Computed values

formula & case & functional & result \\
\hline
zircon (O$_4$SiZr) & tungsten in an interstitial position & DD-RSH-CAM & d$_{NN}$(W–O) at q = +6 1.73 Å; d$_{NN}$(W–O) at q = +5 1.74 Å; d$_{NN}$(W–O) at q = +3 2.02 Å; d$_{NN}$(W–O) at q = +2 2.06 Å; d$_{NN}$(W–O) at q = +1 2.12 Å; d$_{NN}$(W–O) at q = 0 2.12 Å \\
C-type Dy$_2$O$_3$ & tungsten in an interstitial position & DD-RSH-CAM & d$_{NN}$(W–O) at q = +6 1.90 Å; d$_{NN}$(W–O) at q = +5 1.88 Å; d$_{NN}$(W–O) at q = +4 1.99 Å; d$_{NN}$(W–O) at q = +3 2.11 Å; d$_{NN}$(W–O) at q = +2 2.15 Å; d$_{NN}$(W–O) at q = +1 2.22 Å \\